Calculated properties

When the SnSSe-on-PtSe2 bilayer, with the SnSSe layer ordered S-Sn-Se upward, going from AbC AcB to AbC BaC stacking by sliding (sites labeled bottom to top, uppercase for anions and lowercase for cations, strained to the same lattice parameter) is calculated with LDA (remark: not checked against measurements), the lattice constant a is 3.687 Å.
When a bilayer of GaSe-type GaInS2 (S-In-Ga-S from the bottom) on SnS2 sliding from AbC AbbA to AbC BccB stacking (sites labeled bottom to top, uppercase for anions and lowercase for cations, strained to the same lattice parameter) is calculated with LDA (remark: not checked against measurements), the lattice constant a is 3.640 Å, the change in the electrostatic potential discontinuity, top-side minus bottom-side vacuum is -3.2 mV, the 2D switchable OOP polarization (half the absolute change in dipole moment per area) is 0.014 pC/m, the sliding barrier height leaving AbC BccB stacking is 17.21 meV per unit cell, the sliding barrier per area (out of AbC BccB stacking) is 1.500 meV/Å² and the ΔE_s per unit cell, starting from AbC AbbA stacking is 16.59 meV per unit cell.
We ran r²SCAN+rVV10 on a bilayer of GaSe-type In2SeTe (Se-In-In-Te from the bottom) on GaSe-type In2SeTe (Te-In-In-Se from the bottom) sliding from AbbA BccB to AbbA CaaC stacking (sites lettered from the bottom, anions in capitals) (remark: not checked against measurements) and found that its lattice constant a (taken from the isolated layer and kept fixed) is 4.154 Å, its magnitude of the electrostatic potential step across a lone GaSe-type In2SeTe layer on this lattice is 0.290 V, its change in the electrostatic potential discontinuity, top-side minus bottom-side vacuum is -49.4 mV, its 2D switchable OOP polarization (half the absolute change in dipole moment per area) is 0.218 pC/m, its interlayer binding energy is 14.98 meV/Å^2 and its interlayer slip barrier is 25.08 meV per unit cell.
We ran LDA on an antiparallel bilayer of Bi2SeTe2 sliding from AbCaB CbAcB to AbCaB AcBaC stacking (sites lettered from the bottom, anions in capitals) (remark: not checked against measurements) and found that its lattice constant a (taken from the isolated layer and kept fixed) is 4.226 Å, its change in the electrostatic potential discontinuity, top-side minus bottom-side vacuum is -122.0 mV, its 2D switchable OOP polarization (half the absolute change in dipole moment per area) is 0.540 pC/m, its interlayer slip barrier is 37.57 meV per unit cell, its sliding energy barrier per unit area is 2.429 meV/Å^2 and its peak interlayer shear stress τ_max is 513 MPa.
When a CuInP2S6-type monolayer of CuLaP2S6 (relaxed from a polar start, dipole pointing down) is calculated with r²SCAN+rVV10 (remark: another form is lower than the polar one), the lattice constant a is 6.288 Å.
When a parallel bilayer of H-WTe2 on ZrS2 sliding from AbC AbA to AbC BcB stacking (sites labeled bottom to top, uppercase for anions and lowercase for cations, strained to the same lattice parameter) is calculated with optB86b-vdW (remark: not checked against measurements), the lattice constant a is 3.585 Å.
When sliding parallel MoSi2N4 bilayer, from AbBcBbA BcCaCcB to AbBcBbA CaAbAaC stacking (8 GPa pressure applied perpendicular to the layers, first letter is the lowest site, anion sites in capitals) is calculated with optB86b-vdW (remark: not checked against measurements), the lattice constant a (taken from the isolated layer and kept fixed) is 2.903 Å, the change in the electrostatic potential discontinuity, top-side minus bottom-side vacuum is -718.6 mV, the 2D switchable OOP polarization (half the absolute change in dipole moment per area) is 3.181 pC/m, the peak interlayer shear stress τ_max is 1561 MPa, the 2D stiffness coefficient C11 of a single layer is 539.1 N/m and the 2D stiffness coefficient C12 of a single layer is 155.6 N/m.
We ran LDA on a bilayer of boron phosphide on MoSSe (Se-Mo-S from the bottom) sliding from AbA Ba to AbA Cb stacking (sites lettered from the bottom, anions in capitals, strained to a common lattice) (remark: not checked against measurements) and found that its lattice constant a is 3.181 Å, its change in the electrostatic potential discontinuity, top-side minus bottom-side vacuum is 176.8 mV, its 2D switchable OOP polarization (half the absolute change in dipole moment per area) is 0.783 pC/m, its sliding barrier (out of AbA Cb stacking) is 31.08 meV per unit cell, its sliding barrier per area (out of AbA Cb stacking) is 3.545 meV/Å² and its sliding barrier (out of AbA Ba stacking) is 0.61 meV per unit cell.